Calculated properties

Formula	Space group	Case	Method	Remark	Result
cubic OsAl	No. 221	V_Al–Br complex, Br with 8 Os and 6 Al neighbors, including Al vacancy formation, chemical potentials from gaseous Br2 for Br and the pure element for Al	RPBE on rescaled r2SCAN geometries	not checked against measurements	solution energy without ZPE correction 5.43 eV; ΔE_sol (with r2SCAN ZPE correction) 5.44 eV
Mn on a Si site at the Σ5 (310)[001] symmetric tilt grain boundary of CaF2-type CoSi2	-	preferred segregation site, areal solute density 1/0.89 nm⁻²	r²SCAN	-	shortest Mn-Co distance from the solute 2.43 angstrom; shortest Mn-Si distance from the solute 2.45 angstrom; net Bader charge of the Mn solute 0.76 e; on-site moment of the Mn solute by Hirshfeld population analysis 3.66 Bohr magnetons; Voronoi volume V_V of solute Mn 14.7 Å^3
pristine monoclinic HfO2(001)	-	surface Hf atom (bonded to 4 O, and to 3 F of the adsorbate; 0.8 Å below the adsorbate-free surface's top heavy atom) beside reacted MoF6 (split into F4Mo (on Hf and O) and 2 × F (on Hf)), adsorption density 0.95 nm⁻²	PBEsol ΔSCF on r2SCAN+rVV10 geometries	its lab check passed, but had no case like this; the surface is metastable, as it has a lower form; its calibration, in a metal, may not carry over; other products may be lower; less sure for a transition metal in a compound	Hf 4f7/2 core ionization energy (relative to the vacuum level of the surface with no adsorbate, calibrated using one experimental peak) 22.06 eV
trigonal Ni2Al3	No. 164	Ar_i diffusion, fast-diffusion direction, parallel to the (001) plane	PBEsol + harmonic transition-state theory on rescaled r2SCAN geometries and vibrations	not checked against measurements; one saddle of the network is mostly a move of host atoms, with an assumed prefactor; most of the impurity would be trapped at vacancies, so a measured diffusivity would be lower; reaching this path from the most stable site may cost more	log10 diffusivity (m²/s, T = 100 °C) -20.0; log10 diffusivity (m²/s, T = 400 °C) -14.2; log10 diffusivity (m²/s, T = 800 °C) -11.5; activation energy for diffusion from the Arrhenius slope at 400 °C 0.97 eV; log10 of the diffusion pre-exponential factor D_0 (m²/s) at 400 °C -6.9
amorphous oxide of In and Zn in the atomic ratio 1:3	-	Zn atom (bonded to 4 O; 3.03 Å from the defect) at an O vacancy holding one H (charge -1; as H on metal; the missing O was bonded to 1 In and 3 Zn; nearest metals Zn at 1.9 Å, Zn at 2.1 Å, Zn at 2.1 Å, In at 2.2 Å and Zn at 3.1 Å)	r²SCAN	such values missed their lab check; a learned potential made the glass; it may ionize in a larger cell; metals trap two of the electrons, and in HSE06 such forms are almost never as stable as charge +1	zinc-67 quadrupolar coupling C_Q 37.6 MHz; asymmetry parameter of the nuclear quadrupole interaction 0.27
monoclinic ZrO2	No. 14	(O_i–Nb_Zr) defect complex, charge 0, spin 1/2, about C1 symmetry, nucleus: Nb with 7 O at 1.92 to 2.39 Å, part of the defect, 3.72 Å from the atom with the most spin	r2SCAN on HSE06 geometries	not checked against measurements; this charge is never the stable one	C_Q(⁹³Nb) -80.5 MHz
interstitial H in a non-crystalline In-Ga-Mg mixed oxide (In:Ga:Mg = 1:1:1 by moles of metal)	-	N = 154 atoms, sample 3, E_F − E_CBM = 0, with respect to ½H2	r²SCAN	a learned potential made the glass; not checked against measurements	formation energy of the energetically most favourable site, charge +1 -0.90 eV; defect formation energy at the lowest-energy site (q = -1, only the hydride counted for q = -1) 0.55 eV
quartz (SiO2)	No. 154	(Na_i–Zr_Si) defect complex, charge 0, spin 1/2, about C1 symmetry, nucleus: Zr with 4 O at 1.97 to 2.06 Å, part of the defect and with the most spin	r2SCAN on HSE06 geometries	not checked against measurements; this charge is never the stable one	C_Q(⁹¹Zr) 68.5 MHz
solid Ba(thd)2(thf)4	-	molecular crystal, space group C2/c, 2 formula units per primitive cell	r2SCAN-D4//rev-vdW-DF2	the same calculation in rev-vdW-DF2 missed its lab check on differences between like compounds	sublimation energy excluding zero-point and thermal contributions 171.2 kJ mol⁻¹; sublimation enthalpy at 298 K, estimated as the static lattice energy magnitude minus 2RT 166.2 kJ mol⁻¹; D4 term of the sublimation energy excluding zero-point and thermal effects 123.5 kJ mol⁻¹
perovskite-phase SrHfO3 with Ge occupying 1 of the Hf sites in 8 formula units	-	space group R-3, zero stress, pseudocubic axes with a ≤ b ≤ c	r2SCAN+rVV10	this method missed its lab check; functionals give different space groups	soft-mode frequency along the a axis 80 cm-1; polar soft-mode frequency ω_SM along b 80 cm-1; wavenumber of the soft transverse optical phonon polarised along c 80 cm-1; soft-mode share of the a-axis lattice permittivity 0.13; b-axis soft-mode contribution normalized to the b-axis ionic dielectric constant 0.13; c-axis soft-mode contribution normalized to the c-axis ionic dielectric constant 0.13
clean Ag(111) single-crystal surface	-	ordered monolayer of the phosphonic acid C8H19O3P (R-PO(OH)2 → RPO3* + H2, R = octyl)	optB88-vdW on rev-vdW-DF2 geometries	not checked against measurements; a small difference, which magnifies errors	ΔE_rxn per additional molecule for a coverage change from 3.47 to 3.97 nm⁻² (exothermic if negative) 0.8 eV; ΔE_rxn per additional molecule for a coverage change from 3.97 to 4.63 nm⁻² (exothermic if negative) -0.2 eV
γ-InSe (R3m) doped with Si on 3.12% of the In sites (5.3×10²⁰ cm⁻³)	-	bulk vdW solid, neutral dopant array, site coordinated by 3 Se plus 1 In in the upper half of the layer (z), undoped-host lattice parameters from r2SCAN+rVV10, site point group 3m, SOC off	TASK on r2SCAN+rVV10 geometries	the same calculation in HSE06 missed its lab check; another form is close in energy, and other methods may prefer it	theoretical doped-minus-undoped band gap difference using the host-like band edges -0.057 eV
4H-SiC	-	(H_i–Ti_Si) defect complex, 4H polytype, charge 0, spin 1/2, on the quasi-cubic site of Si, about Cs symmetry, nucleus: Ti with 1 H at 1.78 Å and 5 C at 1.98 to 2.55 Å, part of the defect and with the most spin	r2SCAN on HSE06 geometries	transition-metal guests' couplings missed their lab check; this charge is never the stable one; much of the isotropic part may be the PAW potential's error; the orbital term is left out, and may be large; in a test radical the isotropic part was over 25% off the all-electron value	isotropic hyperfine parameter a for ⁴⁷Ti 22.8 MHz
the aqueous oxidation of the Si-Si bond of SiH3-SiH3 (a cluster model of silicon) by H2O2 with HCl	-	3 further explicit waters, etchant at 1 mol/L, its parts already together, multistep oxidation	DLPNO-CCSD(T)/CBS//B3LYP-D4 plus ωB97M-V/SMD solvation	this method missed its lab check; the vibrations don't confirm a saddle	ΔG‡ at 25 °C (maximum rise in G from the reactants or any prior minimum) 143.4 kJ mol⁻¹; log10(k_Eyring/s⁻¹) per bond at 25 °C with 1 mol/L pre-associated etchant -12.3
fluorinated monoclinic HfO2(-111), with 18.3 F per nm²	-	reaction Hf* + 4 F* + 2 CF3COOH(g) → Hf vacancy + HfF2(CF3COO)2(g) + 2 HF(g) at a top Hf atom (originally bonded to 6 F; already out on the surface, 6.3 Å from its lattice site), in a rebuilt form of the surface, 1.31 nm² cell	ωB97M-V//r2SCAN+rVV10	r2SCAN+rVV10 missed its lab check on which materials etch; the surface has many rebuilt forms, and lower ones may exist; the surface is metastable, as it has a lower form	overall reaction energy per atom removed 2.90 eV
Ga dangling bond (backed by three As) with Ge in place of the Ga near the interface of Al2O3 on In0.5Ga0.5As(110)	-	0.8 Å into In0.5Ga0.5As from interface 2, the lower-side (110) In0.5Ga0.5As–Al2O3 interface	TASK	one site in one model; the same calculation in HSE06 missed its lab check	(+1/0) charge transition level above the VBM of In0.5Ga0.5As 0.05 eV
rocksalt MgO	-	(V_Mg–Al_Mg) defect complex, charge 0, spin 1/2, about Cs symmetry, nucleus: Mg with 6 O at 2.00 to 2.22 Å, 2.22 Å from the atom with the most spin	DD-PBE0 on HSE06 geometries	HSE06, which gave the structure, may spread the hole too far; its structure isn't quite that of the measured centre; the isotropic part lacks core polarization	²⁵Mg isotropic hyperfine coupling constant 4.96 MHz; ²⁵Mg axial hyperfine parameter b (A∥ = a + 2b) -0.97 MHz
surface reaction Al(C2H5)2_ads → Al(C2H5)_ads + C2H5_ads on NiAl(100), Al termination	-	-	rev-vdW-DF2	-	d_TS(Al-C), breaking bond 2.99 angstrom; absolute value of the transition-state imaginary frequency, frozen slab 36 cm-1; ZPE correction to the forward barrier 0.00 eV
the gas-phase dissociative ionization e⁻ + Zr(OMe)3(SMe) → Zr(OMe)3 + SMe⁺ (rearranged) + 2 e⁻	-	-	ωB97M-V//ωB97X-D3(BJ)	not checked against measurements	reaction threshold energy from thermochemistry at 0 K 11.48 eV
Sr:Hf0.75Zr0.25O2 in the antipolar Pbca phase, 6.25 cation% Sr, with compensating V_O on 3.12% of O sites	-	cell and ions relaxed to zero stress, single Hf23Zr7Sr2O62 SQS cell	HSE06 on r2SCAN+rVV10 geometries	not checked against measurements	energy above the polar orthorhombic phase (Pca2_1) -20.2 meV per formula unit
β-Ga2O3	-	(Sn_Ga–Li_Ga) defect complex, most stable geometry for each charge state	HSEsol	the supercell may bias an open shell's anisotropy; not checked against measurements	strain derivative of the formation energy in charge state 0 under tensile biaxial strain in the (001) plane -127 meV/%; strain coefficient of the formation energy for uniaxial stress along [100], tension positive, charge state q = 0 -34 meV/%
third intermediate in the aqueous cleavage of the Ga-O bond of Ga(OH)2(H2O)-OSi(OH)3 (a cluster model of a silicate of Ga) by H2O2 (keeping its O-O bond)	-	3 further explicit waters, etchant at 1 mol/L, a path on which the metal first binds the new group; at this point: with the bond whole and a new group other than water on the metal	ωB97M-V/SMD//B3LYP-D4	-	WBI of the Ga–O bond to the leaving group 0.33; IAO partial charge of the central Ga 1.33 e; IAO atomic charge on the departing O atom -0.85 e
cubic ordered Mg0.125Zn0.875Se	No. 216	Sn_Mg, atomically ordered alloy, each species in equilibrium with its pure elemental phase	rev-vdW-DF2 with HSE06 band edges	not checked against measurements	formation energy ΔE_f with the Fermi level at the center of the bandgap 2.85 eV; thermodynamically stable charge state at E_F = E_VBM + E_g/2 1 e
first transition state of Mo-O bond breaking in the aqueous etching of MoO3 by HF (modeled with the MoO2(OH)-OMoO2OH cluster)	-	4 further explicit waters, etchant at 1 mol/L, a path on which the metal first binds the new group; at this point: Mo-F forms and H transfer	B3LYP-D4/C-PCM	-	distance between the central Mo and the leaving O 1.837 angstrom; magnitude of the imaginary frequency ν‡ 57 cm-1; forming Mo–F bond distance 2.608 angstrom; attack angle relative to the bond to the leaving group 75 °